* La (P6/mmm): DFT (r2SCAN) resistivity times mean free path along worst axis 15.0 ×10⁻¹⁶ Ω m²
* AlTh2Si2 (Immm, No. 71): DFT (r2SCAN) resistivity times mean free path along worst axis 19.3 ×10⁻¹⁶ Ω m²
* BiSn4La3 (I4/mcm, No. 140): DFT (r2SCAN) resistivity times mean free path along worst axis 43.1 ×10⁻¹⁶ Ω m²
* YV6Ge6 (Immm): DFT (r2SCAN) resistivity times mean free path along worst axis 40.0 ×10⁻¹⁶ Ω m²
* RhCa3N3 (P63/m, No. 176): DFT (r2SCAN) resistivity times mean free path along worst axis 90.6 ×10⁻¹⁶ Ω m²
* Ga2Zn3La3 (Cmcm, No. 63): DFT (r2SCAN) resistivity times mean free path along worst axis 29.5 ×10⁻¹⁶ Ω m²
* In7Mg5Ba (Imm2, No. 44): DFT (r2SCAN) resistivity times mean free path along worst axis 19.8 ×10⁻¹⁶ Ω m²
* Pt12ZrSc3 (P4/mmm, No. 123): DFT (r2SCAN) resistivity times mean free path along worst axis 20.7 ×10⁻¹⁶ Ω m²
* ZnAg3Mg2 (Cmmm, No. 65): DFT (r2SCAN) resistivity times mean free path along worst axis 11.7 ×10⁻¹⁶ Ω m²
* AgPd14Mg (Amm2, No. 38): DFT (r2SCAN) resistivity times mean free path along worst axis 12.6 ×10⁻¹⁶ Ω m², spin polarisation of current 11 %
* Pd4CoSc5 (P4/mmm, No. 123): DFT (r2SCAN) resistivity times mean free path along worst axis 15.1 ×10⁻¹⁶ Ω m², spin polarisation of current 21 %
* AuSc4GeO (Cmcm, No. 63): DFT (r2SCAN) resistivity times mean free path along worst axis 62.3 ×10⁻¹⁶ Ω m²
* Ca3PdSn3 (C2/m): DFT (r2SCAN) resistivity times mean free path along worst axis 66.4 ×10⁻¹⁶ Ω m²
* ZnRh3Ca2Ge4 (P-4m2, No. 115): DFT (r2SCAN) resistivity times mean free path along worst axis 22.1 ×10⁻¹⁶ Ω m²
* BaSn2 (I41/amd): DFT (r2SCAN) resistivity times mean free path along worst axis 44.2 ×10⁻¹⁶ Ω m²
* ScLi2SbO (P4/mmm, No. 123): DFT (r2SCAN) resistivity times mean free path along worst axis 446 ×10⁻¹⁶ Ω m²